Calculations on trigonal Ti2HfCN2 (space group P3m1) with DFT-r2SCAN yield a density of states within about 0.4 eV of the Fermi energy of 0.348 states/eV per atom. With rSCAN, we obtain for Bi_Sn in tetragonal GeSi2C2Sn (space group I-4m2) (sublattice concentration 1/5) a density of states within about 0.4 eV of the Fermi energy of 0.122 states/eV per atom. Calculations on the (100) surface of anhydrite (CaSO4) (space group Cmcm) (7.0 Å film) with DFT-r2SCAN yield a conduction band minimum below the vacuum level of 1.34 eV. With rev-vdW-DF2, we obtain for a (010) slab of orthorhombic CdAs (space group Pbca) (d_slab = 7.8 Å) a calculated minimum direct band gap of 0.648 eV.